First-principles data

Zn(Me-amd) adsorbed on Ir(111), Me-amd: N,N'-dimethylacetamidinate by rev-vdW-DF2 (remark: some starts fell apart, so it may be short-lived) => shortest Zn–Ir bond length between adsorbate and surface 2.50 Å, shortest N–Ir bond length between adsorbate and surface 2.08 Å, d(Zn–N) in the adsorbate 2.27 Å, length of the longest C-N bond within the adsorbed species 1.47 Å, C–C bond distance in the adsorbate 1.51 Å